First-principles data

Calculations on FeCo<sub>2</sub>MoO<sub>6</sub> (space group R3) with DFT (r2SCAN) yield a largest local spin magnetic moment μ<sub>spin</sub> of 4.000 Bohr magnetons.
Calculations on Na<sub>4</sub>Mn<sub>5</sub>O<sub>12</sub> (space group P-3) with DFT (r2SCAN) yield a largest local spin magnetic moment μ<sub>spin</sub> of 3.000 Bohr magnetons.